First-principles data

isolated C⁰–Zn⁰ atom pair, lowest state found, E(AB) − E(A) − E(B)
functional: scalar-relativistic r²SCAN
remark: not checked against measurements
interatomic potential at 1.5 Å: 0.614 eV
interatomic potential at 1.6 Å: -0.457 eV
interatomic potential at 1.8 Å: -1.359 eV

isolated V⁰–As⁰ atom pair, lowest state found, E(AB) − E(A) − E(B)
functional: scalar-relativistic Hartree-Fock
remark: not checked against measurements
interatomic potential at 2 Å: 1.639 eV